Simulation summary

TDMAH/IrO2(110) (clean surface), coverage 0.83 per nm², reacted: split into HfC8H23N4 (on Ir and O) and H (on Ir), 1 C-H bond opened / r²SCAN+rVV10 (remark: the thin slab distorts) / nonlocal correlation contribution to the adsorption energy (dispersion) -1.44 eV